Simulation summary

crystal; symmetry; system; method; remark; result
MgSn3C4N8; R-3m; -; DSH; -; calculated bandgap energy 1.56 eV
B20 chromium monosilicide; -; (110) in-plane biaxial strain of +1.5%; vdW-DF2; doubtful: the average over energy may be far from the value at the Fermi level itself, and can even change the other way; near-Fermi-level density of states (DOS, window half-width ≈ 0.2 eV) 1.089 states/eV per atom
GaBN2; P3m1; -; hybrid DFT (HSE06); -; CBM effective mass 0.39 m₀
Mn3CdO4 (manganese cadmium oxide); Pmmm; in the Mg3CdO4 lattice; hybrid DFT (HSE06); -; magnetization M 1.87 μB per atom
BaSrAl4S4Se4; C222; -; DFT (PBEsol); -; formation enthalpy -1.37 eV per atom
IrNi6AgAl8 intermetallic; Cmmm; -; DFT (PBEsol); -; formation enthalpy -0.63 eV per atom
MgZn5Se2Te4; P3m1; under uniaxial strain of +2.25% in the [1-100] direction, other dimensions fixed; DFT (PBEsol); -; calculated Eg^dir 0.636 eV
Hf2OCl5; I4/mmm; (001) biaxial strain, ε∥ = +2%, ε⊥ = 0; DFT (PBEsol); -; calculated bandgap energy 0.00 eV
C10H6Cl2N2S2; P-1; -; r2SCAN+rVV10; -; CBM effective mass 0.93 m₀
CrGaAl2 intermetallic; I4/mmm; -; BEEF-vdW; -; "near-Fermi-level density of states (DOS, window half-width ≈ 0.4 eV) 0.365 states/eV per atom; largest on-site spin moment 1.790 μ_B"
Pt2Ni3Al5 intermetallic; P2/m; -; DFT (r2SCAN); -; "length of lattice vector a 6.511 Å; unit-cell parameter b 2.995 Å; lattice parameter c 6.570 Å; density 9.087 g/cm3; mean nearest-neighbour distance 2.515 Å; angle β between the conventional lattice vectors a and c 90.82 deg"
SnGe; Pmma; -; DFT-LDA; -; B0 54 GPa